Within DFT (r2SCAN), Ti₂Sn in I4/mmm, #139 (remark: without LO-TO splitting) is found to have a highest phonon wavenumber at q = 0 (without LO–TO splitting) of 268 cm⁻¹.